DFT results

Mg substituting for one Ir atom at a depth of 1.8 Å in Ir(100)
functional: RPBE on rescaled rev-vdW-DF2 geometries
remark: the same calculation in rev-vdW-DF2 missed its lab check on pure metals; the real surface reconstructs, unlike this one
E<sub>sub</sub> (Mg replacing Ir, solid Mg and Ir as references): -0.62 eV
energy of segregation from the corresponding site 3.8 Å deep to this site (negative if favorable): -0.07 eV

substitutional Y on the Ti site in amorphous Ti<sub>42</sub>C<sub>17</sub>N<sub>41</sub>, site-averaged
functional: RPBE on r²SCAN geometries
remark: not checked against measurements; a learned potential made the glass
substitution energy relative to bulk Y and bulk Ti: 1.18 eV

Si-terminated hexagonal MoSi<sub>2</sub>(10-11) with one Mo atom 4.6 Å below the surface replaced by Ti
functional: rev-vdW-DF2
remark: this method missed its lab check on pure metals
E<sub>sub</sub> (Ti replacing Mo, solid Ti and Mo as references): -0.35 eV

In substituting for one Ru atom at a depth of 2.1 Å in Ru(0001)
functional: BEEF-vdW on rescaled rev-vdW-DF2 geometries
remark: the same calculation in rev-vdW-DF2 missed its lab check on pure metals
formation energy of substitutional In at the Ru site relative to InH<sub>3</sub>(g) − 3/2 H<sub>2</sub>(g) and Ru(s): -0.93 eV
energy of segregation from the corresponding site 4.2 Å deep to this site (negative if favorable): 0.05 eV

Cu substituting for one Rh atom at a depth of 1.2 Å in Rh(110)
functional: rev-vdW-DF2
remark: this method missed its lab check on pure metals
E<sub>sub</sub> (Cu replacing Rh, solid Cu and Rh as references): 0.21 eV
energy of segregation from the corresponding site 5.2 Å deep to this site (negative if favorable): -0.10 eV

C in place of one Si atom 0.5 Å below the Si/Ti-terminated C54-TiSi2(131) surface, axes a < b < c
functional: rev-vdW-DF2
remark: this method missed its lab check on pure metals; a host atom moved far off its site
ΔE<sub>sub</sub> for C replacing Si, with μ(C) = E(CH<sub>4</sub>, gas) − 2 E(H<sub>2</sub>, gas) and μ(Si) = E(solid Si) per atom: 2.68 eV
energy of segregation from the corresponding site 4.6 Å deep to this site (negative if favorable): -1.41 eV

Ti<sub>5</sub>Si<sub>3</sub>(0001) slab with one I atom substituted at the Ti site 1.1 Å below its Si/Ti-terminated surface
functional: RPBE on rescaled rev-vdW-DF2 geometries
remark: the same calculation in rev-vdW-DF2 missed its lab check on pure metals; metastable, as a structure with a displaced host atom lies over 1 eV lower
substitution energy ΔE<sub>sub</sub> (I source: HI gas minus 0.5 H<sub>2</sub>, Ti sink: solid Ti): 4.88 eV
energy of segregation from the corresponding site 3.8 Å deep to this site (negative if favorable): -1.04 eV

Ta in place of one Ni atom 4.2 Å below the Al/Ni-terminated NiAl(110) surface
functional: BEEF-vdW on rescaled rev-vdW-DF2 geometries
remark: the same calculation in rev-vdW-DF2 missed its lab check on pure metals
formation energy of substitutional Ta on the Ni site, referenced to solid Ta and ferromagnetic solid Ni: 2.53 eV

Ga substituting for one Cu atom at a depth of 2.5 Å in Cu(110)
functional: BEEF-vdW on rescaled rev-vdW-DF2 geometries
remark: the same calculation in rev-vdW-DF2 missed its lab check on pure metals
formation energy of substitutional Ga at the Cu site relative to GaH<sub>3</sub>(g) − 3/2 H<sub>2</sub>(g) and Cu(s): -1.67 eV
energy of segregation from the corresponding site 3.7 Å deep to this site (negative if favorable): 0.01 eV

CoSi(100) slab with one W atom substituted at the Si site 0.6 Å below its Co/Si-terminated surface
functional: BEEF-vdW on rescaled rev-vdW-DF2 geometries
remark: the same calculation in rev-vdW-DF2 missed its lab check on pure metals; the clean slab may be magnetic
E<sub>sub</sub> (W replacing Si, solid W and Si as references): 1.79 eV

Ag on Ta's site in amorphous Ru37Ta37N26, mean over sites
functional: PBEsol on r²SCAN geometries
remark: not checked against measurements; a learned potential made the glass; only 2 sites gave a value
substitution energy relative to bulk Ag and bulk Ta: 3.08 eV

substitutional O at the Co site 0.7 Å below the Si-terminated CoSi<sub>2</sub>(111) surface, O moves off-site on relaxation
functional: BEEF-vdW on rescaled rev-vdW-DF2 geometries
remark: the same calculation in rev-vdW-DF2 missed its lab check on pure metals; the thin clean slab is slightly more stable with its upper planes slid
substitutional incorporation energy of O from H<sub>2</sub>O gas, with H<sub>2</sub> released and the displaced Co placed in ferromagnetic solid Co: 1.22 eV
energy of segregation from the corresponding site 3.8 Å deep to this site (negative if favorable): -0.91 eV

single Ta_Mo defect on a site 4.0 Å under the stepped (321) surface of Mo
functional: rev-vdW-DF2
remark: this method missed its lab check on pure metals
E<sub>sub</sub> (Ta replacing Mo, solid Ta and Mo as references): -0.50 eV

Pt substituting for one Pd atom at a depth of 2.3 Å in Pd(111)
functional: RPBE on rescaled rev-vdW-DF2 geometries
remark: the same calculation in rev-vdW-DF2 missed its lab check on pure metals
E<sub>sub</sub> (Pt replacing Pd, solid Pt and Pd as references): -0.05 eV
energy of segregation from the corresponding site 4.5 Å deep to this site (negative if favorable): 0.04 eV

substitutional Sb at the Zr site 4.6 Å below the Si-terminated ZrSi<sub>2</sub>(021) surface, axes c < a < b
functional: r²SCAN+rVV10 on rescaled rev-vdW-DF2 geometries
remark: the same calculation in rev-vdW-DF2 missed its lab check on pure metals; metastable, as a structure with a displaced host atom lies lower
formation energy of substitutional Sb at the Zr site relative to SbH<sub>3</sub>(g) − 3/2 H<sub>2</sub>(g) and Zr(s): 3.92 eV

NiSi(010) slab with one O atom substituted at the Si site 5.0 Å below its Ni/Si-terminated surface, indexed with b < a < c, O off-site after relaxation
functional: RPBE on rescaled rev-vdW-DF2 geometries
remark: the same calculation in rev-vdW-DF2 missed its lab check on pure metals
O-for-Si substitutional energy with μ(O) = E(H<sub>2</sub>O, gas) − E(H<sub>2</sub>, gas) and μ(Si) = E(solid Si) per atom: 3.31 eV